Simulation summary

CaZn [Cmcm], neutral He interstitial, 24-atom cell, Zn-rich by PBEsol => E_form 1.00 eV
CdIn2Se4 [I41/amd], Pb atom occupying an In lattice site, sublattice concentration 1/8 by r²SCAN => energy of substitution 1.23 eV
chalcopyrite CuInTe2, Al atom occupying an In lattice site, sublattice concentration 1/8 by r2SCAN+SOC (remark: doubtful: it includes the strain energy of another functional's geometry) => energy of substitution -0.16 eV
CoCuSn4 [P4/mmm], Ni atom occupying a Cu lattice site, sublattice concentration 1/4 by r2SCAN+rVV10 => N(E) within ~0.4 eV of E_F 0.397 states/eV per atom
Zr4IrGa [I422] by r²SCAN => lattice parameter along the a axis 6.666 Å, c 5.415 Å
B5P2As2Sb [Imm2], Ga atom occupying a B lattice site (next to 2 As and 2 Sb), sublattice concentration 1/25 by LC-ωPBE => computed maximum gap around the Fermi energy 5.277 eV, computed highest occupied to lowest unoccupied eigenvalue gap 5.277 eV
LiMnF4 [P21/c], (010) facet, d_slab = 9.3 Å by r²SCAN => net magnetic moment μ 0.67 μ_B/atom
Zr3GeO8 [I-42m], Na atom occupying a Zr lattice site (8-fold site), sublattice concentration 1/6 by PET-OMat-S (machine-learned potential) => energy of substitution 11.36 eV